At the PBEsol level, RuZn7 in Fm-3m shows a V/N of 14 Å3/atom.